bare NiSi(010), in the setting Pnma, whose b is the shortest axis, surface Ni atom (bonded to H and 4 Si, and to Si of the adsorbate; 0.1 Å above the adsorbate-free surface's top heavy atom) beside reacted trisilylamine (split into H7NSi3 (on Ni and Si), H (on Si) and H (on Ni)), coverage 0.89 per nm²; r2SCAN+rVV10 (remark: the thin slab distorts; the surface is metastable, as it has a lower form; other products may be lower); d(Ni–H) 1.61 angstrom; distance from Ni to its nearest bonded Si neighbour 2.28 angstrom; maximum bond distance r_max(Ni–Si) 2.36 angstrom; nickel–silicon bond distance to the adsorbate 2.54 angstrom